Computed values

Q: What does DFT-r2SCAN give for the barium platinum gallium oxide Ba2PtGaO6 (space group R-3m)?
A: The volume is 13.6 Å³/atom.

Q: What does DFT-r2SCAN give for the Y-Zn-Sn compound Y3ZnSn3 (space group C2/m)?
A: The formation energy is -0.74 eV/atom.

Q: What does r2SCAN+rVV10 give for C12H32Cl2MgN4O6 (space group P-1)?
A: The elastic constant (C45) is -1.7 GPa, the elastic constant (C46) is 0.2 GPa and the elastic constant (C56) is 1.5 GPa.

Task: estimate the DFT-r2SCAN result for La2Pt6GeB (space group I4mm).
Answer: quadrupole coupling size (Ge) 14.4 MHz, highest NQR line (Ge) 2.40 MHz, field gradient Vzz (B) -0.72 ×10²¹ V/m², field gradient's asymmetry (B) 0.00, quadrupole coupling size (B) 0.703 MHz and highest NQR line (B) 0.352 MHz

Task: estimate the r2SCAN+rVV10 result for RbAg2AsS4 (space group I-42m).
Answer: electrons per atom (filled shells, As 4p) 2.7, electrons per atom (filled shells, S 3p) 4.7 and band centre from the valence band top (filled shells, S 3p) -3.23 eV

Q: What does r2SCAN+U give for the cobalt protactinium molybdenum oxide CoPa2MoO8 (space group I-4)?
A: The hole mass (in the ab plane) is 8.4 m_e and the hole mass (along c) is 4.3 m_e.

Q: What does DFT-r2SCAN give for Ti6ON2 (space group P-31m)?
A: The field gradient Vzz (Ti) is 2.89 ×10²¹ V/m², the field gradient's asymmetry (Ti) is 0.44, the quadrupole coupling size (Ti) is 17.3 MHz, the highest NQR line (Ti) is 3.63 MHz, the field gradient Vzz (O) is -0.54 ×10²¹ V/m² and the field gradient's asymmetry (O) is 0.00.

Q: What does DFT-r2SCAN give for Ca2Ir4GeP3 (space group P-4m2)?
A: The electrons per atom (filled shells, Ir 5d) is 8.0, the band centre from the Fermi level (filled shells, Ir 5d) is -3.65 eV, the electrons per atom (filled shells, Ge 4s) is 1.4, the band centre from the Fermi level (filled shells, Ge 4s) is -9.75 eV, the electrons per atom (filled shells, Ge 4p) is 2.9 and the band centre from the Fermi level (filled shells, Ge 4p) is -4.43 eV.